Calculated properties

When Sr3BAsO3 in P63/mmc is calculated with DFT-PBE, the ρ_calc is 4.110 g/cm^3, the average nearest-neighbour interatomic distance is 2.073 Å, the cell length a is 5.322 Å, the length of lattice vector c is 13.07 Å and the mean radius of the first coordination shell around the strontium site is 2.606 Å.
We ran DFT-PBE on Ba2YNi4O8 in Cmmm and found that its ρ_calc is 6.026 g/cm^3, its average nearest-neighbour interatomic distance is 2.037 Å, its cell length a is 3.767 Å, its cell parameter along the b axis is 27.28 Å, its length of lattice vector c is 3.896 Å and its ⟨d⟩ from the Ni site to its 4 NNs is 1.911 Å.
When TaAsO in C2/m is calculated with DFT-PBEsol, the ρ_calc is 7.498 g/cm^3, the average nearest-neighbour interatomic distance is 2.099 Å, the cell length a is 18.61 Å, the cell parameter along the b axis is 3.795 Å, the length of lattice vector c is 7.369 Å and the angle β between the conventional lattice vectors a and c is 112.2 degrees.
When Hf3MoC2N2 in P4mm is calculated with DFT-PBE, the ρ_calc is 12.09 g/cm^3, the average nearest-neighbour interatomic distance is 2.213 Å, the cell length a is 3.212 Å, the length of lattice vector c is 9.104 Å and the ⟨d⟩ from the Mo site to its 6 NNs is 2.266 Å.
We ran r2SCAN+rVV10 on ordered Sn0.5Ge0.5Te in P4mm and found that its ρ_calc is 6.072 g/cm^3, its average nearest-neighbour interatomic distance is 2.936 Å, its cell length a is 5.317 Å, its length of lattice vector c is 4.319 Å and its ⟨d⟩ from the Te site to its 4 NNs is 2.976 Å.
We ran DFT-PBE on Pt4GeSi in P-6m2 and found that its ρ_calc is 15.64 g/cm^3, its average nearest-neighbour interatomic distance is 2.549 Å, its cell length a is 4.159 Å, its length of lattice vector c is 6.246 Å and its mean radius of the first coordination shell around the platinum site is 2.813 Å.
When ordered Na0.5Li0.5MgPdH3 in P-3m1 is calculated with DFT-PBE, the ρ_calc is 3.483 g/cm^3, the average nearest-neighbour interatomic distance is 1.862 Å, the cell length a is 5.013 Å and the ⟨d⟩ from the Mg site to its 23 NNs is 3.097 Å.
We ran rVV10 on ZnSnO2 in P4/nmm and found that its ρ_calc is 5.719 g/cm^3, its average nearest-neighbour interatomic distance is 2.100 Å, its cell length a is 3.925 Å, its length of lattice vector c is 8.148 Å and its ⟨d⟩ from the Zn site to its 4 NNs is 2.042 Å.
We ran DFT-r2SCAN on ordered Mg0.25Cd0.375Hg0.375Te in P222 and found that its ρ_calc is 5.961 g/cm^3, its average nearest-neighbour interatomic distance is 2.814 Å, its cell length a is 6.525 Å, its cell parameter along the b axis is 6.553 Å, its length of lattice vector c is 13.09 Å and its ⟨d⟩ from the Te site to its 4 NNs is 2.832 Å.
We ran PBE+D3(BJ) on CuC5As3H4S in P21 (under 4 GPa) and found that its ρ_calc is 3.878 g/cm^3, its average nearest-neighbour interatomic distance is 1.415 Å and its mean radius of the first coordination shell around the arsenic site is 2.090 Å.
We ran DFT-PBE on NbOTe in Cmmm and found that its ρ_calc is 6.943 g/cm^3, its average nearest-neighbour interatomic distance is 2.319 Å, its cell length a is 6.791 Å, its cell parameter along the b axis is 10.10 Å, its length of lattice vector c is 3.299 Å and its ⟨d⟩ from the Te site to its 3 NNs is 2.788 Å.
Experimentally, unstrained BaZrO3 (cubic perovskite, Pm-3m) has a density of 6.23 g/cm³ (theoretical density). We ran DFT-PBE on cubic BaZrO3 in Pm-3m (-0.8% biaxial strain in the (110) plane) and found that its ρ_calc is 6.107 g/cm^3, its average nearest-neighbour interatomic distance is 2.281 Å, its shortest Ba–neighbor distance in the first coordination shell is 2.971 Å, its maximum first-shell bond length around barium is 3.011 Å and its lattice strain Δd/d0 of the (110) planes is 0.535 %.